Simulation summary

At the PET-OMAD-S (machine-learned potential) level, Ca<sub>2</sub>SnSeS<sub>2</sub> in C2, no. 5 shows a Voigt–Reuss–Hill shear modulus of 31.92 GPa, an E<sub>VRH</sub> of 80.36 GPa, a highest zone-center phonon frequency of the computed cell of 234.1 cm-1, a Ca<sub>2</sub>SnS<sub>3</sub>–Ca<sub>2</sub>SnSe<sub>3</sub> mixing energy (Immm endmembers as reference) of 6.776 meV/atom, a polycrystalline Poisson's ratio ν (Hill average) of 0.259 and a longitudinal sound speed in the polycrystalline material of 4.981 km/s.
According to DFT-PBEsol, Ni2SiO4 in Fd-3m (-1.5% biaxial strain in the (111) plane) has a total magnetic moment per atom of 0.57 Bohr magnetons per atom.
At the GW (G0W0@HSE06) level, PbCdBr2I2 in C2/m (+1.12% shear strain between [010] and [001]) shows a calculated lowest direct band-gap energy E<sub>dir</sub> of 4.278 eV.
At the DFT-r2SCAN level, Na<sub>2</sub>InGaH<sub>4</sub> in Amm2, no. 38 shows a V/N of 16.1 Å^3/atom.
According to DFT-PBEsol, Au<sub>5</sub>Al<sub>3</sub> in P4/mmm, no. 123 has an electronic DOS in a window of about ±0.2 eV centered on the Fermi energy of 0.263 states/eV per atom.
According to DFT-r2SCAN, CaAgN in P4<sub>2</sub>/mmc, no. 131 has a V/N of 17.5 Å^3/atom.
At the DFT-HSE06 level, L21 MnCo<sub>2</sub>Al (biaxial ε<sub>∥</sub> = +2.4%, (111) plane) (remark: doubtful) shows an elastic strain energy of 10.27 meV/atom and a mean in-plane stress σ<sub>∥</sub> (positive = tensile) of 5.636 GPa.
At the DFT-HSE06 level, LuAlCO in P6<sub>3</sub>mc, no. 186 (at the lattice parameters of ScAlCO) shows a calculated energy gap of 2.18 eV.
At the r2SCAN+D3(BJ) level, Sb<sub>4</sub>Se<sub>3</sub> in R-3m, no. 166 (at a pressure of 1 GPa) shows a lowest optical-branch frequency at the BZ center (negative for an imaginary mode) of 31.26 cm-1.
According to MACE-MPA-0 (machine-learned potential), tetragonal rutile stannic oxide (uniaxial strain ε = -2% along [001]) (remark: without LO-TO splitting) has a top zone-centre optical mode of 710 cm-1. As measured, unstrained SnO2 (rutile, P42/mnm) has a highest zone-centre phonon of 782 cm⁻¹ (single crystal, B2g, Raman active).
According to PET-OMat-S (machine-learned potential), Ca<sub>3</sub>Cd<sub>2</sub>As<sub>4</sub> in C2/m, no. 12 has a lowest optical-branch frequency at the BZ center (negative for an imaginary mode) of 48.37 cm-1.
At the DFT-r2SCAN level, CaGaSi in Pmmm shows a volumetric mass density of 3.562 g cm⁻³, a nearest-neighbor distance averaged over all atoms of 2.641 Å, a unit-cell edge length a of 4.104 Å, a lattice constant b of 4.406 Å, a lattice constant c of 7.111 Å and a mean Ca-site bond distance (CN = 12) of 3.236 Å.
According to PET-OMat-S (machine-learned potential), Hf<sub>7</sub>Ir in I4/mmm, no. 139 has an elastic constant C<sub>44</sub> of 21.74 GPa, a polycrystalline Poisson's ratio ν (Hill average) of 0.396, a longitudinal sound speed in the polycrystalline material of 3.267 km/s, a v<sub>t</sub> (polycrystal) of 1.357 km/s and a Debye temperature Θ<sub>D</sub> from the average sound velocity of 166.3 K.
According to DFT-HSE06, Li<sub>2</sub>InGaSe<sub>4</sub> in I-4, no. 82 has a V/N of 24.9 Å^3/atom.
According to DFT-PBEsol, LaGeTaO6 in P-31c has an average electron effective mass of 1.08 m0.
According to r2SCAN-L, Ag<sub>2</sub>GaBSe<sub>4</sub> in I-4, no. 82 (remark: doubtful) has a reciprocal of the direction-averaged inverse hole effective mass of 0.757 m0.